* gas-phase dissociative ionization e⁻ + Ni(NMe2)2 → Ni(NMe2)⁺ + NMe2 + 2 e⁻: CCSD(T)//ωB97X-D3(BJ) (remark: not checked against measurements; a ground state's spin is unsure) thermodynamic threshold (T = 0 K) 9.85 eV
* gas-phase ion-pair formation e⁻ + WOCl4·C5H5N → WOCl4⁻ + C5H5N⁺ + e⁻, py: pyridine: PBE0-D3(BJ)//ωB97X-D3(BJ) (remark: not checked against measurements) thermodynamic threshold (T = 0 K) 6.38 eV
* gas-phase dissociative electron attachment e⁻ + Pt(MeCp)HMe2 → PtHMe2 + MeCp⁻: PBE0-D3(BJ)//ωB97X-D3(BJ) (remark: not checked against measurements) thermodynamic threshold (T = 0 K) 1.73 eV
* the gas-phase dissociative ionization e⁻ + Co(CO)(NO)(CNMe) → Co(CO)(NO)⁺ + CNMe + 2 e⁻, CNMe: methyl isocyanide: CCSD(T)//ωB97X-D3(BJ) (remark: not checked against measurements; some of this molecule's thresholds have a large triples correction) thermodynamic threshold (T = 0 K) 9.32 eV
* gas-phase dissociative ionization e⁻ + GeH(NMe2) → GeH + NMe2⁺ (rearranged) + 2 e⁻: CCSD(T)//ωB97X-D3(BJ) (remark: not checked against measurements) thermodynamic threshold (T = 0 K) 9.14 eV
* gas-phase dissociative electron attachment e⁻ + AsMe2(NHtBu) → AsMe2⁻ + NHtBu: B2GP-PLYP-D3(BJ)//ωB97X-D3(BJ) (remark: not checked against measurements) thermodynamic threshold (T = 0 K) 2.12 eV
* the gas-phase dissociative ionization e⁻ + Sn(hmds)(OH) → Sn(OH) + hmds⁺ (rearranged) + 2 e⁻, hmds: bis(trimethylsilyl)amido: ωB97M-V//ωB97X-D3(BJ) (remark: not checked against measurements) thermodynamic threshold (T = 0 K) 9.08 eV
* gas-phase dissociative electron attachment e⁻ + YCp2Br → YCpBr + Cp⁻: B2GP-PLYP-D3(BJ)//ωB97X-D3(BJ) (remark: not checked against measurements) thermodynamic threshold (T = 0 K) 2.85 eV